Calculated properties

r2SCAN+rVV10 predicts that a gain peak (mostly the O-H stretch of hydrogen-bonded OH bonded to Si) in the infrared difference spectrum (after less before, reacting groups only, field normal to the surface, 20 cm-1 line width) of the step Hf-O-H* + TiCl4 → Hf-O-TiCl3* + HCl (earlier: HfCl4 binds at O-H and loses Cl as HCl, then H2O replaces the grafted group's Cl with OH, releasing HCl (three times)) on α-cristobalite SiO2(101) with 4.9 single silanols per nm² (1.6 nm² cell) (remark: such values missed their lab check in r2SCAN+rVV10; the product may have lower forms) has a harmonic frequency of 3528 1/cm.

G0W0@ωB97X-D3(BJ)//ωB97X-D3(BJ) predicts that gaseous MgMeCl (name: chloro(methyl)magnesium) (remark: not checked against measurements) has a binding energy of occupied level 2 counted down from the HOMO, degenerate levels counted once of 11.4 eV, a binding energy of occupied level 3 counted down from the HOMO, degenerate levels counted once of 12.5 eV, a binding energy of occupied level 4 counted down from the HOMO, degenerate levels counted once of 13.8 eV, a binding energy of occupied level 5 counted down from the HOMO, degenerate levels counted once of 21.6 eV and a binding energy of occupied level 6 counted down from the HOMO, degenerate levels counted once of 23.8 eV.

rev-vdW-DF2 gives the reaction SiH3CH2CHCH2* → SiH2CH2CHCH2* + H* on Ni/Si-terminated NiSi(010) (axes b < a < c) (remark: this method missed its lab check) an activation energy from the adsorbed reactant of 0.13 eV and an apparent activation energy relative to the gas-phase reactant of -2.56 eV.

RPBE//rev-vdW-DF2 predicts that the reaction Ru(Me-amd)2(CO)2* → Ru(CH3NC(CH3)NCH2)(Me-amd)(CO)2* + H* on Al-terminated RuAl(100) precovered with 1.9 Me-amd per nm² (1.61 nm² cell, Me-amd: N,N'-dimethylacetamidinate) (remark: the reactant is unbound in this method, so this means little) has an activation energy from the adsorbed reactant of 1.24 eV.

r2SCAN predicts that an O atom (bonded to 3 In and 1 Zn; 3.19 Å from the defect) at an O vacancy holding one H (charge +1; as H on metal; the missing O was bonded to 2 In and 2 Zn; nearest metals Zn at 2.0 Å, In at 2.1 Å, Zn at 2.1 Å, In at 2.5 Å and Zn at 2.9 Å) in amorphous In-Zn oxide (In:Zn = 1:2) (remark: not checked against measurements; a learned potential made the glass; without the cell's charged background, about 0.2 eV higher per unit of positive charge; with the core hole its sign may differ) has an O 1s binding energy shift in the initial-state approximation, relative to the O mean in the pristine film of -0.45 eV and a defect-induced initial-state shift in the O 1s binding energy of the same atom of 0.09 eV.

B2GP-PLYP-D3(BJ)//ωB97X-D3(BJ) predicts that the gas-phase dissociative electron attachment e⁻ + Mg(EtCp)(OH) → Mg(OH) + EtCp⁻ (remark: not checked against measurements) has a minimum energy thermochemically required for the reaction at 0 K of 1.72 eV.

RPBE on r2SCAN geometries gives Cd on Ta's site in Ta2N in P-31m (remark: not checked against measurements) a dissolution energy of Cd with elemental bulk Cd and Ta as reference states of 3.26 eV.

r2SCAN+rVV10//rev-vdW-DF2 gives SiH(CH3)3(a) → Si(CH3)3(a) + H(a) on the Mo(110) surface with a preadsorbed silicon density of 10.7 atoms/nm² (1.12 nm² cell) (remark: the same calculation in rev-vdW-DF2 missed its lab check on clean surfaces' barriers; the clean surface's value is doubtful) a ΔEa,app (covered − clean), with gas-phase reference states of 0.02 eV.

HSE06+D3(BJ)//r2SCAN+rVV10 predicts that a cluster of 6 W atoms on the bare (010) surface of α-MoO3 (lowest form found, unreacted with the surface) (remark: the same calculation in r2SCAN+rVV10 missed its lab check; may include a change of the surface itself; an atom lies within the surface; includes a change of depth between the clusters; a larger cell may hold a lower, longer shape; rests on an intact structure that is metastable against reacting with the surface) has a fragmentation energy into adsorbed clusters of 4 and 2 atoms of -0.92 eV.

RPBE//r2SCAN+rVV10 predicts that the ligand transfer F* + BF2Cl → Cl* + BF3, which hands Cl to a top Zn atom (originally bonded to 4 F and 1 O) on fluorinated wurtzite ZnO(10-10), with 11.9 F per nm² (1.34 nm² cell) (remark: r2SCAN+rVV10 missed its lab check on barriers; no saddle was found; the barrier from the intact adsorbed state is unknown; the surface is metastable, as it has a lower form) has an effective barrier including desorption, defined as the largest rise from any state to a later state of 0.00 eV.

r2SCAN-D4//ωB97X-D3(BJ) predicts that the reactant complex of the gas-phase abstraction Co(acac)2 + NH2 → Co(CH3C(O)CHC(CH2)O)(acac) + NH3 (quintet; acac: acetylacetonate) (remark: not checked against measurements) has a ΔH_298 with respect to the isolated reactants of -102.3 kJ/mol.

r2SCAN molecular dynamics predicts that the recoil ejection of Br from the surface of hydroxylated monoclinic HfO2(-111) surface (terminal OH 2.3 nm⁻², bridging OH 2.3 nm⁻²) after OH-to-Br substitution of 3.1 nm⁻² (kick along the outward normal to the Br atom, which has 2 Br-Hf bonds to the surface and lies 0.29 Å below the highest atom, 1.31 nm² cell at 0 K, one trajectory after a recoil of 6.028 eV) has an outward normal displacement of Br at t = 14.8 fs of 0.55 Å, an outward normal displacement of Br at t = 28.3 fs of 1.01 Å, an outward normal displacement of Br at t = 44.8 fs of 1.52 Å, an outward normal displacement of Br at t = 62.8 fs of 2.01 Å, an outward normal displacement of Br at t = 83.8 fs of 2.52 Å and an outward normal displacement of Br at t = 106.3 fs of 3.01 Å.

BEEF-vdW on rev-vdW-DF2 geometries predicts that an ordered monolayer of the thiol C4H10S (R-SH → RS* + ½ H2, R = butyl) on bare tetragonal W2N(001), of the β-Mo2N type (remark: not checked against measurements; the uncoated surface has a lower, rebuilt form; a small difference, which magnifies errors) has a differential reaction energy per molecule from 3.64 to 5.46 molecules/nm² (negative = favorable) of -2.0 eV.

r2SCAN with a full core hole predicts that an O atom (neighbours Ga at 1.82 Å (which has 4 O), Ga at 1.87 Å (5 O), Ga at 2.01 Å (5 O)) in amorphous In-Ga oxide (In:Ga = 1:5) (defect-free, quenched sample 2, 1 eV broadening, energy scale calibrated to ZnO's measured peak) (remark: not checked against measurements; a learned potential made the glass) has a peak absorption cross section at the oxygen K edge (1st peak out of 3) of 1.00 Mb, an O K-edge absorption cross section at the 2nd of 3 peaks of 0.95 Mb and an O K-edge absorption cross section at the 3rd of 3 peaks of 0.38 Mb.

B2GP-PLYP-D3(BJ)//ωB97X-D3(BJ) gives the gas-phase dissociative electron attachment e⁻ + PMe2(NEtMe) → PMe(NEtMe)⁻ + CH3 (remark: not checked against measurements) a minimum energy thermochemically required for the reaction at 0 K of 2.43 eV.

HSE06 gives interstitial nitrogen near the interface between amorphous HfO2 and the underlying amorphous InGaZn4O7 (0.6 Å into the amorphous HfO2 from interface 2, bonded to 3 O at charge +5, bonded to 1 Hf + 1 In + 1 O + 1 Zn at charge -1) (remark: one site in one model; the defect moves or rebonds away from this site) a net spin polarization N↑ − N↓ in charge state -1 of 0.00 Bohr magnetons, a nearest-neighbour distance of the N atom (N–O), q = -1 of 1.466 Å and a q_IAO(N), charge state -1 of -0.77 e.

PBEsol on HSE06 geometries gives the Sn_Ga–N_As complex in zinc-blende AsGa in F-43m, #216 (charge 0, spin 1/2, about C3v symmetry, nucleus: Sn with 1 N at 2.37 Å and 3 As at 2.67 to 2.68 Å, part of the defect, 2.37 Å from the atom with the most spin) (remark: a mean over unlike nuclei or directions; the isotropic part lacks core polarization) an a_iso(¹¹⁹Sn) of -6650 MHz and a ¹¹⁹Sn dipolar hyperfine coupling T (A∥ = a_iso + 2T) of -28.0 MHz.

DD-RSH-CAM gives a Pd_Si center in O4SiZr in I4_1/amd, #141 a nearest-neighbour distance dNN of Pd (neighbour: O), charge -1 of 1.86 Å, a displacement of Pd from the lattice site in charge state -1 of 0.46 Å, a nearest-neighbour distance dNN of Pd (neighbour: O), charge -2 of 1.87 Å, a displacement of Pd from the lattice site in charge state -2 of 0.69 Å, a nearest-neighbour distance dNN of Pd (neighbour: O), charge -3 of 1.96 Å and a displacement of Pd from the lattice site in charge state -3 of 0.81 Å.

PBEsol predicts that the solute Co on the (111) surface of Pt in Fm-3m, #225 (unreconstructed, with the B step (close-packed, with a triangular microfacet), on the vicinal (332) surface with terraces 12.8 Å wide, one Co per 8.3 Å of step, with Co in place of a step-edge Pt atom) has a Δz above the unrelaxed step-edge atoms of -0.24 Å, an in-plane offset Δx from the unrelaxed step edge in the step-down direction of -0.28 Å and a d_min(Co-Pt) of 2.45 Å.

ωB97X-D3(BJ) gives the formation of RuCl(CO)3 and SiCl4 from RuCl2(CO)3 and SiCl3 via gas-phase abstraction a first product's Hirshfeld charge on ruthenium of 0.29 e, a r(Si–Cl) for the bond formed in the second product of 2.02 Å, a Mayer bond index for the Si-Cl bond formed in the second product of 1.25 and a Hirshfeld atomic charge of Si in the second reaction product of 0.34 e.

r2SCAN predicts that GaAs (F-43m) at a substitutional Sn doping level of 3.4×10²⁰ cm⁻³ (As-site dopant fraction x = 1.56%) (periodic array of neutral dopants, at the undoped r2SCAN lattice, no spin-orbit coupling) (remark: not checked against measurements; its carriers are neither clearly free nor bound) has a v/v0 of the valence band, unfolded, at the energy one hole per dopant would reach of 0.88, a surviving spectral weight of the unfolded band (VB, at the energy for 1 hole/dopant) of 62 %, a share of the band on Sn in the valence band at the level that one hole per dopant would reach of 13 % and an undoped valence-band weight on the to-be-substituted atom at EF for a hole density equal to the dopant density of 1.1 %.

harmonic transition-state theory on RPBE//rev-vdW-DF2 predicts that the reaction Al(C2H5)2(acac)* → Al(C2H5)2* + acac* on Al/Cu-terminated θ-CuAl2(101) (acac: acetylacetonate) (remark: the barrier may be far too high, as the path may not begin at the reactant's lowest pose; DFT didn't follow the whole path; the reactant is unbound in this method, so this means little) has a log10(kf/s⁻¹) at 200 °C of 8.8, a log10(kf/s⁻¹) at 300 °C of 9.7 and a log10(kf/s⁻¹) at 400 °C of 10.4.

RPBE//rev-vdW-DF2 predicts that the reaction Ti(CH3)Cl3* → Ti(CH2)Cl3* + H* on Al-terminated γ-TiAl(110) precovered with 8.8 Cl per nm² (1.37 nm² cell) (remark: the layer has a lower arrangement that the search missed; the surface itself rearranges; counts from the reactant's rearranged layer; the search may have missed a lower arrangement of the layer; may include a further rebuilding of the surface; the layer is metastable) has an apparent activation energy relative to the gas-phase reactant of 2.43 eV.

r2SCAN+rVV10 gives the band of the rock of CH3 bonded to N (the 3rd highest in wavenumber of 3 such; 2 modes per cell) at the reacting site after the step SiMe3(NMe2) → SiMe3* + NMe2* on uncovered MgO(100) (1.4 nm² cell) (remark: such values missed their lab check in r2SCAN+rVV10; the product may have lower forms) a harmonic wavenumber of the lowest mode in the band of 1076 1/cm and a highest harmonic frequency in the band of 1097 1/cm.